Calculated properties

Calculations on AgAu2Sn (F-43m) with RPBE yield a density of states within about 0.2 eV of the Fermi level of 0.279 states/eV per atom and a mean Fermi velocity of 9.353 10⁵ m/s.
Calculations on D022 Al3Ti (uniaxially strained by -0.8% along [110]) with DFT-PBE yield a density of states within about 0.2 eV of the Fermi level of 0.435 states/eV per atom, a mean Fermi velocity of 4.633 10⁵ m/s, an energy relative to the unstrained cell of 0.901 meV/atom and a uniaxial stress, positive in tension of -2.117 GPa.